DFT results

Task: estimate the TASK result for delafossite CuInO2 [R-3m] (+3.6% shear strain between [11-20] and [1-100]).
Answer: calculated smallest direct gap 1.573 eV

Q: What does r²SCAN give for the beryllium zinc sulfide BeZn<sub>3</sub>S<sub>4</sub> [No. 160]?
A: The calculated smallest direct gap is 3.191 eV.